Calculated properties

Ge2IrLaSn [I4mm, no. 107]; DFT-LDA; D(E) averaged from about 0.2 eV below to about 0.2 eV above E_F: 0.358 states/eV per atom
AsO3Y [R3m, no. 160]; HSE06 hybrid DFT (remark: doubtful: it includes the strain energy of another functional's geometry); enthalpy of formation: -2.51 eV atom⁻¹
Hf3PtZn2 [P-3m1, no. 164]; SOGGA11; D(E) averaged from about 0.2 eV below to about 0.2 eV above E_F: 0.915 states/eV per atom
Hf2MnN [Cmcm, no. 63]; mBEEF; net magnetization: 0.92 μ_B/atom
AgGeInSe4 [I-4, no. 82], +1% axial strain in the [001] direction; DD-r2SCANH; theoretical energy gap: 2.12 eV; vs measured: unstrained AgGeInSe4 (tetragonal): band gap = 1.58 eV
Lu2PtRu3 [R-3m, no. 166]; r2SCAN meta-GGA; volume per atom: 17.2 Å³/atom
Sc2InAl2N5 [R3m]; HSE06 hybrid DFT; elastic stiffness coefficient c13: 93.97 GPa; elastic stiffness coefficient c33: 512.7 GPa; elastic stiffness coefficient c44: 138.5 GPa; ν_VRH: 0.233; polycrystalline longitudinal sound velocity: 9.012 km/s; polycrystalline transverse sound velocity: 5.317 km/s
CoIn2Pd [Fm-3m, no. 225]; GGA-PBEsol (remark: without LO-TO splitting); ω_max(Γ): 168 cm^-1
CaSr2Sb2 [P-3m1]; vdW-DF3-opt1; effective mass of electrons: 0.40 m₀
AgInC4N4 [P-43m]; vdW-DF3-opt2; incompressibility: 30 GPa
Ge6TaV2 [C222, no. 21], lattice fixed to that of TaNb2Ge6; PBEsol+DMFT; largest local d moment surviving at long times in the paramagnet: 0.392 μ_B; largest instantaneous d-shell magnetic moment: 1.973 μ_B; quasi-particle mass in units of the bare band mass: 1.291
NiP [Cmcm], on the lattice of MoP; r2SCAN meta-GGA; D(E) averaged from about 0.2 eV below to about 0.2 eV above E_F: 0.482 states/eV per atom; Fermi-surface average of v_F: 5.230 10⁵ m/s
Al7NP6 [I-4m2]; r2SCAN+rVV10; enthalpy of formation: -0.74 eV atom⁻¹
I4LiRb2Tl [P2/m, no. 10]; DFT-LDA; incompressibility: 18 GPa
β-BeO; r2SCAN meta-GGA; Voigt–Reuss–Hill shear modulus: 138.2 GPa; Young's modulus (Voigt–Reuss–Hill average): 339.6 GPa; elastic stiffness coefficient c11: 345.3 GPa; elastic stiffness coefficient c12: 135.5 GPa; elastic stiffness coefficient c13: 111.6 GPa; vs measured: BeO (P63mc): Young's modulus = 386 GPa (298 K); BeO (bromellite, P63mc): shear modulus = 161.8 GPa (ultrasonic)
Ti3Au [I4/mmm], on the lattice of Ti3Cu; GGA-PBEsol (remark: doubtful); Fermi-surface average of v_F: 1.960 10⁵ m/s